reaction AlCpI2* → AlI2* + (Cp)* on Al-terminated NiAl(100) by RPBE//rev-vdW-DF2 (remark: this method puts whole depositions too far uphill; an adsorbate's ring lies on the surface, and has nearly left its metal; an adsorbate has partly split) → reaction energy (each species adsorbed separately) -0.63 eV
ligand exchange between [TiO(OH)4]²⁻ and C7H6O3 in water (yielding [Ti(C7H4O3)(OH)4]²⁻ + H2O), ligand, in any protonation state: salicylate by ωB97M-V/SMD//B3LYP-D4 with no outer waters (remark: not checked against measurements, and ωB97M-V/SMD's mean absolute error on binding constants is 9.3 log units) → log10 of the equilibrium constant at 25 °C 12.5, standard Gibbs energy of reaction at 25 °C -71.4 kJ/mol